First-principles data

We ran WC on a Cl atom occupying an O lattice site in Al$_{2}$Zr$_{3}$O (P4$_{1}$32, cubic) (1 out of 4) (remark: doubtful: it includes the strain energy of another functional's geometry) and found that its substitution energy is 3.9 eV.

When a Ru atom occupying a Rh lattice site in RhBO$_{3}$ (R$\bar{3}$c, rhombohedral) (1 out of 8) is calculated with DFT (r2SCAN) (remark: doubtful), the substitution energy is 0.0 eV.

We ran MACE-MPA-0 (machine-learned potential) on a Co atom occupying a Pt lattice site in AlCu$_{3}$Pt$_{4}$ (C2/m, monoclinic) (1 out of 16) and found that its substitution energy is 1.1 eV.

When a Cd atom occupying a Tl lattice site in Au$_{2}$Tl$_{2}$ThTe$_{4}$ (C2/m, monoclinic) (1 out of 8) is calculated with PET-MAD-S 1.6 (machine-learned potential), the substitution energy is 0.6 eV.

We ran DFT (r2SCAN) on a Br atom occupying a Se lattice site in SnAuScS$_{2}$Se (Cmcm, orthorhombic) (1 out of 6) (remark: doubtful) and found that its substitution energy is 0.1 eV.

We ran rev-vdW-DF2 on Ta substituting for Pt in 1T-PtS2 (P-3m1) (1 in 9) and found that its substitution energy is -0.9 eV.

When a vanadium atom occupying an Al lattice site (site 2 of 2) in D022 Al$_{3}$Ti (1 out of 27) is calculated with DFT-PBEsol, the substitution energy is 1.3 eV.

We ran hybrid DFT (HSE06) on a Zn atom occupying a Cu lattice site in CuRbTe$_{3}$ (C2/c, monoclinic) (1 out of 6) (remark: doubtful: it includes the strain energy of another functional's geometry) and found that its substitution energy is -0.4 eV.

When I substituting for Te (site 3 of 4) in Mg3Zn5Se4Te4 (Pm) (1 in 8) is calculated with hybrid DFT (HSE06) (remark: doubtful: it includes the strain energy of another functional's geometry), the substitution energy is 1.5 eV.

When a Na atom occupying a Cu lattice site in chalcopyrite CuBSe$_{2}$ (1 out of 8) is calculated with hybrid DFT (HSE06) (remark: doubtful: it includes the strain energy of another functional's geometry), the substitution energy is -0.3 eV.

When a Hf atom occupying a Ti lattice site in IrTi$_{3}$Zr$_{2}$ (R$\bar{3}$m, rhombohedral) (1 out of 12) is calculated with DFT (r2SCAN), the substitution energy is 0.3 eV.

We ran DFT (r2SCAN) on a Se atom occupying a C lattice site (next to 3 Hf and 3 Ti) in Hf$_{2}$TiC$_{2}$N (P3m1, trigonal) (1 out of 8) and found that its substitution energy is 1.8 eV.

We ran DFT-PBEsol on Hf substituting for W in TaWMoP3 (R3) (1 in 4) and found that its substitution energy is -1.5 eV.

When a Ga atom occupying a Si lattice site in CuLa$_{3}$SiS$_{7}$ (P6$_{3}$, hexagonal) (1 out of 4) is calculated with r2SCAN+D3(BJ)-ATM, the substitution energy is 1.2 eV.

We ran DFT-PBEsol on I substituting for Br (site 1 of 3) in K2CuBr3 (Pnma) (1 in 24) and found that its substitution energy is 0.5 eV.

We ran hybrid DFT (HSE06) on a La atom occupying an Y lattice site in AlY$_{3}$O (Pm$\bar{3}$m, cubic) (1 out of 24) and found that its substitution energy is 0.1 eV.

We ran MACE-MPA-0 (machine-learned potential) on a Sb atom occupying a Mg lattice site (4-fold site) in tetragonal TiMg$_{2}$O$_{4}$ (1 out of 8) and found that its substitution energy is 5.4 eV.

We ran DFT (r2SCAN) on a Si atom occupying a C lattice site in Ag$_{2}$CO$_{3}$ (P2$_{1}$/m, monoclinic) (1 out of 6) and found that its substitution energy is -3.4 eV.

When a P atom occupying a S lattice site in PdCs$_{2}$S$_{2}$ (Immm, orthorhombic) (1 out of 14) is calculated with MACE-MPA-0 (machine-learned potential), the substitution energy is 1.2 eV.

When a Co atom occupying an Ir lattice site in Ir$_{3}$Mo (P6$_{3}$/mmc, hexagonal) (1 out of 18) is calculated with DFT-PBEsol, the substitution energy is 0.4 eV.

We ran DFT (LDA) on C substituting for N in Ti6N (P-31m) (1 in 4) (remark: doubtful: it includes the strain energy of another functional's geometry) and found that its substitution energy is 3.5 eV.

When Rb substituting for Sr (8-fold site) in β-Sr2SiO4 (P21/c) (1 in 8) is calculated with MACE-MPA-0 (machine-learned potential), the substitution energy is 4.3 eV.

When a Te atom occupying a Sb lattice site in Al$_{2}$AsSb (R$\bar{3}$m, rhombohedral) (1 out of 13) is calculated with hybrid DFT (HSE06) (remark: doubtful), the substitution energy is -0.6 eV.

When a Cd atom occupying a Ga lattice site in BiGa$_{2}$Au$_{9}$ (P6/mmm, hexagonal) (1 out of 6) is calculated with PET-OMAD-S (machine-learned potential), the substitution energy is 0.4 eV.

When a Pt atom occupying an Ir lattice site (5-fold site) in SnIr$_{2}$LaGe (Cmme, orthorhombic) (1 out of 12) is calculated with MACE-MPA-0 (machine-learned potential), the substitution energy is -0.7 eV.

When a Sn atom occupying an Al lattice site (site 1 of 2) in Al$_{3}$Ba$_{2}$ (P$\bar{1}$, triclinic) (1 out of 18) is calculated with DFT (r2SCAN), the substitution energy is -0.6 eV.

When Ti substituting for Hf in ScHfTe4 (P2/m) (1 in 4) is calculated with optB88-vdW (remark: doubtful: it includes the strain energy of another functional's geometry), the substitution energy is 0.5 eV.

When an O atom occupying a N lattice site (site 1 of 2) in Al$_{4}$N$_{3}$P (Cmc2$_{1}$, orthorhombic) (1 out of 18) is calculated with MACE-MPA-0+D3(BJ) (machine-learned potential), the substitution energy is -1.9 eV.

When As substituting for Ni in Ni3Si (Pm-3m) (1 in 24) is calculated with DFT-PBEsol, the substitution energy is 1.8 eV.

When a Si atom occupying an As lattice site (site 4 of 4) in GaIn$_{6}$P$_{3}$As$_{4}$ (R3m, rhombohedral) (1 out of 16) is calculated with MACE-MPA-0 (machine-learned potential), the substitution energy is 1.3 eV.

We ran DFT-PBEsol on a Ni atom occupying a Co lattice site in Al$_{4}$PtCo$_{2}$Ru (C2/m, monoclinic) (1 out of 8) and found that its substitution energy is -0.1 eV.

We ran DFT-PBEsol on a Pt atom occupying a Ni lattice site in Heusler SnNiRh$_{2}$ (1 out of 8) and found that its substitution energy is 0.2 eV.